Calculated properties

We ran r²SCAN ΔSCF on r²SCAN+rVV10 geometries on a C atom (in a molecule with no bond to the surface; bonded to N and 2 C; C-N 1.37 Å, C-C 1.40 to 1.41 Å) of intact adsorbed benzotriazole on (101) face of alpha-cristobalite SiO2 carrying 4.9 hydroxyls per square nanometre as single silanols (adsorbed at an areal density of 0.61/nm²) (remark: not checked against measurements) and found that its core-level C 1s binding-energy shift (relative to C bonded to N and 2 C in gaseous benzotriazole, 1.38, 1.40 and 1.41 Å from its heavy neighbours) is 0.18 eV, its initial-state part of the C 1s shift (relative to C bonded to N and 2 C in gaseous benzotriazole, 1.38, 1.40 and 1.41 Å from its heavy neighbours) is 0.81 eV and its final-state (screening) part of the C 1s shift (relative to C bonded to N and 2 C in gaseous benzotriazole, 1.38, 1.40 and 1.41 Å from its heavy neighbours) is -0.63 eV.
We ran PBEsol ΔSCF on r²SCAN+rVV10 geometries on a C atom (bonded to 3 H and C) of intact adsorbed acetic acid on fluorinated monoclinic HfO2(-111) surface (18.3 F/nm²) (adsorbed at an areal density of 0.76/nm²) (remark: not checked against measurements; the surface is metastable, as it has a lower form; a bond of the surface opens) and found that its C 1s core-electron binding energy shift (ΔCEBE) relative to C bound to 3 H and C in an isolated AcOH molecule is 0.26 eV.
When a C atom (bonded to 3 H and Al, and to Ni of the surface; C-Al 2.08 Å, C-surface Ni 2.20 Å) of intact adsorbed AlMe3 on bare (010) surface of NiSi (space group Pnma, b < a and b < c) (adsorbed at an areal density of 0.89/nm²) is calculated with r²SCAN ΔSCF on r²SCAN+rVV10 geometries (remark: not checked against measurements; the thin slab distorts; the surface is metastable, as it has a lower form; at best metastable, as a reacted form is lower), the C 1s XPS chemical shift vs. gas-phase Al(CH3)3 (its C bonded to 3 H and Al), corrected by adding the work function of the surface without the adsorbate is -1.18 eV, the initial-state part of the C 1s shift (relative to C bonded to 3 H and Al in gaseous AlMe3, after adding the adsorbate-free surface's work function) is 1.46 eV and the final-state (screening) part of the C 1s shift (relative to C bonded to 3 H and Al in gaseous AlMe3, after adding the adsorbate-free surface's work function) is -2.64 eV.
When a C atom (in C4H10NSi; bonded to 2 H and C, and to 2 Ru of the surface) of reacted SiH3(NEt2) (split into C4H10NSi (on Ru) and 3 × H (on Ru)) on bare Ru(0001) (coverage 0.99 per nm²) is calculated with r²SCAN ΔSCF on r²SCAN+rVV10 geometries (remark: not checked against measurements; other products may be lower), the core-level C 1s binding-energy shift (relative to C bonded to 3 H and C in gaseous SiH3(NEt2), after adding the adsorbate-free surface's work function) is -1.46 eV, the initial-state part of the C 1s shift (relative to C bonded to 3 H and C in gaseous SiH3(NEt2), after adding the adsorbate-free surface's work function) is 2.13 eV and the final-state (screening) part of the C 1s shift (relative to C bonded to 3 H and C in gaseous SiH3(NEt2), after adding the adsorbate-free surface's work function) is -3.59 eV.
We ran r²SCAN ΔSCF on r²SCAN+rVV10 geometries on a C atom (bonded to 3 H and In; one of 3 alike) of intact adsorbed InMe3 on dimerized Si(100) (2×1) fully covered by OH/H pairs, one per dimer, with the OH groups in line along one side of the row (adsorbed at an areal density of 0.85/nm²) (remark: not checked against measurements) and found that its C 1s binding energy shift with respect to C bound to 3 H and one In in gaseous trimethylindium is -1.84 eV, its initial-state part of the C 1s shift (relative to C bonded to 3 H and In in gaseous InMe3) is -0.43 eV and its final-state (screening) part of the C 1s shift (relative to C bonded to 3 H and In in gaseous InMe3) is -1.41 eV.
When a C atom (in C2H5Zn; bonded to 3 H and C) of reacted ZnEt2 (split into C2H5Zn (on Ir) and C2H5 (on Ir)) on Ir(111) with one fcc-bound O atom per four top-layer Ir atoms (2×2 periodicity) (adsorbed at an areal density of 0.98/nm²) is calculated with r²SCAN ΔSCF on r²SCAN+rVV10 geometries (remark: not checked against measurements; other products may be lower), the C 1s BE shift referenced to C with 3 H and one C as bonded neighbours in diethyl zinc vapour, after addition of the adsorbate-free substrate's work function is -1.06 eV, the initial-state part of the C 1s shift (relative to C bonded to 3 H and C in gaseous ZnEt2, after adding the adsorbate-free surface's work function) is 0.72 eV and the final-state (screening) part of the C 1s shift (relative to C bonded to 3 H and C in gaseous ZnEt2, after adding the adsorbate-free surface's work function) is -1.78 eV.
When a C atom (in C2H3O2; bonded to 3 H and C) of reacted acetic acid (split into C2H3O2 (on Zr) and H (on O)) on clean m-ZrO2(-111) (adsorbed at an areal density of 0.75/nm²) is calculated with r²SCAN ΔSCF on r²SCAN+rVV10 geometries (remark: not checked against measurements; other products may be lower), the C 1s core-electron binding energy shift (ΔCEBE) relative to C bound to 3 H and C in an isolated AcOH molecule is -0.87 eV, the initial-state contribution to the C 1s core-level shift relative to C bonded to 3 H and C in gas-phase AcOH is 0.30 eV and the ΔBE_final-state(C 1s) vs. C bonded to 3 H and C in AcOH(g) is -1.17 eV.
We ran RPBE ΔSCF on r²SCAN+rVV10 geometries on a C atom (in C5H9O2; bonded to 4 C) of reacted tBuCOOH (split into C5H9O2 (on Ti) and H (on Ti)) on TiN(100) (clean surface) (adsorbed at an areal density of 0.86/nm²) (remark: not checked against measurements; other products may be lower; the hole is probably overscreened in this small cell; a charge-transfer final state, so the main line may lie higher) and found that its core-level C 1s binding-energy shift (relative to C bonded to 4 C in gaseous tBuCOOH, after adding the adsorbate-free surface's work function) is -2.35 eV.